First-principles data

Crystal; Space group; Case; Functional; Remark; Result
monoclinic hafnium oxide; P2₁/c, monoclinic; vacancy–niobium complex (V_O–Nb_Hf), 4-fold Hf-coordinated O site, mean distance 2.20 Å, total magnetic moment 1 μB for q = -2 and 2 μB for q = -3, metastable configuration for q = -3; HSE06; "one charge would lose its carrier to a band; from an extrapolated curve; such barriers missed their lab check, and real ones can be far lower"; Marcus capture barrier (electron capture at charge -2) 0.20 eV
e + SiH(NiPr₂) → NiPr₂ + SiH+ + 2e (dissociative ionization, gas phase); -; -; PBE0-D3(BJ)//ωB97X-D3(BJ); not checked against measurements; thermochemical threshold energy at 0 K 11.97 eV
clean Rh(111); -; "surface Rh atom (bonded to 9 Rh, and to C of the adsorbate; 0.1 Å above the adsorbate-free surface's top heavy atom; one of 4 alike) beside intact adsorbed hexafluorobutadiene, coverage = 1.01/nm2"; RPBE ΔSCF on r²SCAN+rVV10 geometries; its lab check passed, but had no case like this; "core-level Rh 3d5/2 binding energy (from the Fermi level, calibrated to one measured line) 307.15 eV; core-level Rh 3d5/2 binding-energy shift (relative to the substrate's own line) -0.07 eV"
Ta2N; P-3m1; randomly placed W atoms on Ta sites, 3.0 per 100 lattice sites, or 5% of the Ta sites; PBEsol; -; "density 15.9 g/cm³; volume change from the perfect crystal with as many sites (uncertain by 0.5 points or more) -0.5 %"
an O vacancy in amorphous In-Ga-Zn oxide (In:Ga:Zn = 4:1:1); -; 174-atom sample no. 1; HSE06 (relaxed in HSE06); "a learned potential made the glass; not checked against measurements; the RPA puts such levels lower in energy; corrected for the glass's own relaxation"; transition level below conduction band (+2/0, between each charge's most stable site) -0.56 eV
m-Hf₀.₅Zr₀.₅O₂ (011) slab in vacuum (P21/c, 8 cation layers); -; interleaved Hf and Zr planes, top and bottom surfaces each with 4 H₂O adsorbed per 38 Å² cell; one-shot HSE06 on r²SCAN+rVV10 orbitals and geometries; not checked against measurements; energy relative to the bulk monoclinic (P21/c) phase and free H2O at 0 K -112.6 meV per cation
IGZO (InGaZnO₄); P2/m, monoclinic; vacancy–tin complex (V_Ga–Sn_Ga), Ga and Zn ordered in rows, charge -1, spin 1/2, about C1 symmetry, nucleus: Ga with 5 O at 1.85 to 2.21 Å, 1.88 Å from the atom with the most spin; DD-PBE0 on HSE06 geometries; this charge is never the stable one; "quadrupole coupling eQVzz/h of ⁶⁹Ga -13.6 MHz; net spin on the atom (in its Voronoi cell) -0.009 electrons"
dissociative electron capture by gaseous CHF₂CHF to give C₂HF₃ + H⁻; -; parent molecule: 1,2,2-trifluoroethyl radical; B2GP-PLYP-D3(BJ)//ωB97X-D3(BJ); not checked against measurements; thermochemical threshold energy at 0 K 1.33 eV
P-substituted Al₃Ti(110) (Al-terminated, one Al → P, site depth 1.1 Å); -; -; BEEF-vdW on rescaled rev-vdW-DF2 geometries; the same calculation in rev-vdW-DF2 missed its lab check on pure metals; "substitution energy (P taken from gaseous PH3 minus 3/2 H2, Al returned to solid Al) -0.57 eV; segregation energy (from the like site 4.0 Å deep, negative if this site is favored) 0.19 eV"
hydroxylated α-Al₂O₃(0001) surface with 15.3 bridging OH groups per nm²; -; "O atom (in C9H21O3Ti; bonded to C and Ti; accepting an H bond from O; one of 3 alike) of the adsorbed product of the step O-H* + Ti(OiPr)4 → O-Ti(OiPr)3* + iPrOH, coverage = 0.73/nm2"; r²SCAN ΔSCF on r²SCAN+rVV10 geometries; "its lab check passed, but had no case like this; the product may have lower forms"; "core-level O 1s binding energy (from the vacuum level of the adsorbate-free surface, calibrated to one measured line) 534.88 eV; core-level O 1s binding-energy shift (relative to the substrate's own line) 0.64 eV; initial-state part of the O 1s shift (relative to the substrate's own line) 0.96 eV; final-state (screening) part of the O 1s shift (relative to the substrate's own line) -0.32 eV"
L12 NaPb₃; -; -; RPBE + Boltzmann transport with electron-phonon scattering; the same calculation in r2SCAN missed its lab check; "phonon-limited resistivity at 295 K 35.6 μΩ cm; electron mean free path at 295 K, as ρλ over the phonon-limited resistivity 3.10 nm"
Er-doped wurtzite GaN with Er on 8.33% of cation sites; -; σ = 0, Ga₄₄Er₄N₄₈ SQS (one configuration), homogeneous P reversal, wurtzite → h-BN-like → inverted wurtzite; r2SCAN; "the same calculation in r2SCAN+rVV10 missed its lab check; real films switch at far lower fields"; "intrinsic coercive field from the path's steepest slope (forward) 35.3 MV/cm; intrinsic coercive field from the path's steepest slope (backward) 35.3 MV/cm"
gas-phase dissociative electron attachment e⁻ + AsH2(iPr) → AsH(iPr) + H⁻; -; -; B2GP-PLYP-D3(BJ)//ωB97X-D3(BJ); not checked against measurements; thermochemical threshold energy at 0 K 2.49 eV
bare m-ZrO₂(-111) surface; -; ordered monolayer of the carboxylic acid C7H6O2 (R-COOH → RCOO* + H*, R = phenyl, H* on a surface anion); rev-vdW-DF2; "not checked against measurements; a small difference, which magnifies errors"; reaction energy per added molecule (on going from 2.25 to 4.51 per nm², negative if favourable) -1.8 eV
polar orthorhombic (Pca21) ZrO2 with Ge on 12.5% of the cation sites, with the dopants filling adjacent cation planes in turn, normal to the polar phase's a axis; -; stress-free, Zr28Ge4O64 cell; r²SCAN+rVV10; -; "volume per cation site 33.49 Å³; mean polar displacement of the anions from their fluorite sites 0.208 Å"
the aqueous reaction HF + Sc(OH)2(NHSc(OH)2(H2O))(H2O) → Sc(OH)2(NH2)(H2O) + ScF(OH)2(H2O); -; undissociated molecules at 1 mol/L in pure water, no explicit solvent; r²SCAN-D4/SMD//B3LYP-D4; "checked against only a few measurements; the continuum hydrates HF too weakly"; Gibbs energy of reaction at 25 °C -113.3 kJ/mol